We ran r²SCAN on 1/6[11-2](111) slip in InAs (indium arsenide) [F-43m] (glide set, on the plane adjacent to a pre-existing intrinsic stacking fault, as in twinning) (remark: not checked against measurements) and found that its unstable stacking fault energy (relaxed only along the normal, relative to the perfect crystal) is 1057 mJ/m², its fraction of the slip at the energy's maximum (relaxed only along the normal) is 0.5, its greatest restoring stress (relaxed only along the normal) is 13.50 GPa and its fault energy after the whole slip (relaxed only along the normal, relative to the perfect crystal) is 32.3 mJ/m².
When 1/3[2-1-10](0001) slip in CSi [P63mc] (4H, shuffle-set plane, n-type with a carrier concentration of 2×10²⁰ cm⁻³) is calculated with r²SCAN (remark: not checked against measurements), the unstable stacking fault energy (also relaxed sideways) is 3918 mJ/m² and the fraction of the slip at the energy's maximum (also relaxed sideways) is 0.5.
We ran r²SCAN on slip by [100] on (001) in NiSi2 [Fm-3m] (between atomic planes 1.35 Å apart) (remark: not checked against measurements) and found that its unstable stacking fault energy (relaxed only along the normal) is 1725 mJ/m², its fraction of the slip at the energy's maximum (relaxed only along the normal) is 0.38 and its greatest restoring stress (relaxed only along the normal) is 16.80 GPa.
When slip by 1/3[-12-10] on (10-10) in BeO [P63mc] (between atomic planes 1.55 Å apart) is calculated with PBEsol on r²SCAN geometries (remark: not checked against measurements), the unstable stacking fault energy (relaxed only along the normal) is 2567 mJ/m².
When slip by 1/3[1-100] on (0001) in ZnO [P63mc] (in the glide set, with 2×10²⁰ free holes per cm³) is calculated with HSE06 on r²SCAN geometries (remark: not checked against measurements), the unstable stacking fault energy (relaxed only along the normal) is 1006 mJ/m² and the fault energy after the whole slip (relaxed only along the normal) is 80.8 mJ/m².
We ran PBEsol on r²SCAN geometries on glide by [1-10] on the (112) slip plane of NbAs (niobium arsenide) [I41md] (interlayer distance across the slip plane: 1.89 Å) (remark: not checked against measurements) and found that its unstable stacking fault energy (relaxed only along the normal) is 2442 mJ/m².
When glide by [001] on the (110) slip plane of CuPd intermetallic [Pm-3m] is calculated with RPBE on r²SCAN geometries (remark: not checked against measurements), the unstable stacking fault energy (relaxed only along the normal) is 833 mJ/m².
We ran HSE06 on r²SCAN geometries on 1/3[-12-10](10-10) slip in Si [P63/mmc] (interlayer distance across the slip plane: 2.21 Å) (remark: not checked against measurements) and found that its unstable stacking fault energy (relaxed only along the normal) is 2000 mJ/m².
We ran PBEsol on r²SCAN geometries on 1/6[11-2](111) slip in C [Fd-3m] (glide set, on the plane adjacent to a pre-existing intrinsic stacking fault, as in twinning) (remark: not checked against measurements) and found that its unstable stacking fault energy (relaxed only along the normal, relative to the perfect crystal) is 5720 mJ/m² and its fault energy after the whole slip (relaxed only along the normal, relative to the perfect crystal) is 203 mJ/m².
When 1/2[11-1](011) slip in In [I4/mmm] is calculated with PBEsol on r²SCAN geometries (remark: not checked against measurements), the unstable stacking fault energy (relaxed only along the normal) is 83.8 mJ/m².
We ran r²SCAN on 1/2[1-10](111) slip in InP (indium phosphide) [F-43m] (slip between the widely spaced atomic planes (shuffle)) (remark: not checked against measurements) and found that its unstable stacking fault energy (also relaxed sideways) is 904 mJ/m² and its fraction of the slip at the energy's maximum (also relaxed sideways) is 0.5.
When slip by 1/2[1-11] on (110) in WSi2 [I4/mmm] (between atomic planes 2.34 Å apart, under 3% tensile strain along the plane's normal, counting the work against that constant stress) is calculated with LDA on r²SCAN geometries (remark: not checked against measurements), the unstable stacking fault energy (relaxed only along the normal) is 2011 mJ/m².
When 1/3[1-100](0001) slip in CdS (cadmium sulfide) [P63mc] (cut through the narrowly spaced double layer, i.e. the glide set) is calculated with HSE06 on r²SCAN geometries (remark: not checked against measurements), the unstable stacking fault energy (relaxed only along the normal) is 603 mJ/m² and the fault energy after the whole slip (relaxed only along the normal) is 14.6 mJ/m².
We ran LDA on r²SCAN geometries on slip by 1/2[1-10] on (111) in AlSb [F-43m] (in the shuffle set, with 2×10²⁰ free holes per cm³) (remark: not checked against measurements) and found that its unstable stacking fault energy (also relaxed sideways) is 753 mJ/m².
We ran HSE06 on r²SCAN geometries on 1/6[11-2](111) slip in AsB [F-43m] (glide set, 2% biaxial tensile strain in the slip plane) (remark: not checked against measurements) and found that its unstable stacking fault energy (relaxed only along the normal) is 2399 mJ/m² and its fault energy after the whole slip (relaxed only along the normal) is 93.5 mJ/m².
When glide by [100] on the (001) slip plane of TiO2 (titanium oxide) [P42/mnm] (interlayer distance across the slip plane: 1.48 Å) is calculated with r²SCAN (remark: not checked against measurements; the crystal is soft or unstable, so it depends on the cell's height; the crystal came apart on this path, so it's no barrier to slip), the unstable stacking fault energy (relaxed only along the normal) is 3381 mJ/m², the fraction of the slip at the energy's maximum (relaxed only along the normal) is 0.5 and the greatest restoring stress (relaxed only along the normal) is 24.41 GPa.
We ran LDA on r²SCAN geometries on 1/2[1-10](110) slip in AuAl2 intermetallic [Fm-3m] (interlayer distance across the slip plane: 2.13 Å) (remark: not checked against measurements) and found that its unstable stacking fault energy (relaxed only along the normal) is 1441 mJ/m².
We ran PBEsol on r²SCAN geometries on 1/2[1-10](111) slip in ZnTe (zinc telluride) [F-43m] (shuffle set, p = 10×10²⁰ cm⁻³) (remark: not checked against measurements) and found that its unstable stacking fault energy (also relaxed sideways) is 619 mJ/m².
We ran LDA on r²SCAN geometries on 1/6[11-2](111) slip in GaP (gallium phosphide) [F-43m] (glide-set plane, p-type with a carrier density of 2×10²⁰ cm^-3) (remark: not checked against measurements) and found that its unstable stacking fault energy (relaxed only along the normal) is 1403 mJ/m² and its fault energy after the whole slip (relaxed only along the normal) is 40.0 mJ/m².
We ran PBEsol on r²SCAN geometries on 1/2[1-11](110) slip in RuSi (ruthenium silicide) [Pm-3m] (remark: not checked against measurements; the energy rises all the way to the end) and found that its unstable stacking fault energy (relaxed only along the normal) is 1527 mJ/m².
When slip by 1/6[11-2] on (111) in InSb [F-43m] (in the glide set) is calculated with r²SCAN (remark: not checked against measurements), the unstable stacking fault energy (relaxed only along the normal) is 912 mJ/m², the fraction of the slip at the energy's maximum (relaxed only along the normal) is 0.5, the greatest restoring stress (relaxed only along the normal) is 11.20 GPa and the fault energy after the whole slip (relaxed only along the normal) is 35.1 mJ/m².
When 1/2[1-10](110) slip in BeTe (beryllium telluride) [F-43m] is calculated with LDA on r²SCAN geometries (remark: not checked against measurements), the unstable stacking fault energy (relaxed only along the normal) is 1454 mJ/m².
We ran LDA on r²SCAN geometries on glide by [0001] on the (10-10) slip plane of AlN (aluminum nitride) [P63mc] (interlayer distance across the slip plane: 1.79 Å) (remark: not checked against measurements; a relaxation didn't converge; the crystal came apart on this path, so it's no barrier to slip) and found that its unstable stacking fault energy (relaxed only along the normal) is 5496 mJ/m².
When slip by [100] on (010) in HfSi2 [Cmcm] (between atomic planes 1.55 Å apart, axes c < a < b) is calculated with r²SCAN (remark: not checked against measurements), the unstable stacking fault energy (relaxed only along the normal) is 1918 mJ/m², the fraction of the slip at the energy's maximum (relaxed only along the normal) is 0.5 and the greatest restoring stress (relaxed only along the normal) is 21.52 GPa.
When 1/2[1-10](111) slip in CdTe (cadmium telluride) [F-43m] (slip between the widely spaced atomic planes (shuffle)) is calculated with LDA on r²SCAN geometries (remark: not checked against measurements), the unstable stacking fault energy (relaxed only along the normal) is 487 mJ/m².
When 1/3[11-20](0001) slip in MoP (molybdenum phosphide) [P-6m2] is calculated with RPBE on r²SCAN geometries (remark: not checked against measurements), the unstable stacking fault energy (also relaxed sideways) is 2051 mJ/m².
We ran r²SCAN on 1/2[1-10](110) slip in CdSe (cadmium selenide) [F-43m] (remark: not checked against measurements) and found that its unstable stacking fault energy (also relaxed sideways) is 590 mJ/m² and its fraction of the slip at the energy's maximum (also relaxed sideways) is 0.5.
When 1/6[11-2](111) slip in GaAs (gallium arsenide) [F-43m] (slip between the narrowly spaced planes (glide set), 2×10²⁰ conduction electrons per cubic centimetre) is calculated with HSE06 on r²SCAN geometries (remark: not checked against measurements), the unstable stacking fault energy (relaxed only along the normal) is 1341 mJ/m² and the fault energy after the whole slip (relaxed only along the normal) is 45.1 mJ/m².
We ran PBEsol on r²SCAN geometries on 1/6[11-2](111) slip in ZnS (zinc sulfide) [F-43m] (slip between the narrowly spaced planes (glide set), 10×10²⁰ conduction electrons per cubic centimetre) (remark: not checked against measurements) and found that its unstable stacking fault energy (relaxed only along the normal) is 792 mJ/m² and its fault energy after the whole slip (relaxed only along the normal) is 21.4 mJ/m².
When 1/3[-12-10](10-10) slip in Re [P63/mmc] (compressed by 3% perpendicular to the plane, with the work term for that constant stress included) is calculated with r²SCAN (remark: not checked against measurements), the unstable stacking fault energy (relaxed only along the normal) is 1393 mJ/m², the fraction of the slip at the energy's maximum (relaxed only along the normal) is 0.5 and the greatest restoring stress (relaxed only along the normal) is 20.86 GPa.
We ran LDA on r²SCAN geometries on 1/2[110](001) slip in GaN (gallium nitride) [F-43m] (interlayer distance across the slip plane: 1.12 Å) (remark: not checked against measurements) and found that its unstable stacking fault energy (relaxed only along the normal) is 4911 mJ/m².
We ran PBEsol on r²SCAN geometries on glide by [010] on the (001) slip plane of Ni2Si (nickel silicide) [Pnma] (interplanar spacing at the slip plane 0.61 Å, lattice parameters b < a < c) (remark: not checked against measurements) and found that its unstable stacking fault energy (also relaxed sideways) is 1775 mJ/m².